formula; case; method; remark; Si 2p binding energy shift with respect to the average in the interior of defect-free silicon [eV]
SiO₂/Si(001) structure after nitridation; "Si atom (bonded to 4 O at 1.60 to 1.63 Å; bonded to the added O; 2.2 Å into the amorphous SiO2 from the interface) at an N dangling bond (backed by two Si) with O in place of the N (charge 0; 1.9 Å into the amorphous SiO2 from the interface) in a stack"; r2SCAN ΔSCF on HSE06 geometries; "atoms' shifts narrowly missed their lab check; one small model of the interface; the frozen core made Si's shifts 12% too large in test molecules; includes this model's interface dipole"; 3.98